DFT results

Mn on the Mg site (site 2 of 5) in Bi1 Mg15 (P-6m2) (site fraction 1/30) was studied in DFT-r2SCAN, where its unit-cell parameter a equals 6.368 Å, its unit-cell parameter c equals 10.28 Å, its average distance from the dopant site to its 12 nearest neighbors equals 3.129 Å and its ΔV/V (per-atom volumes) equals -1.253 %.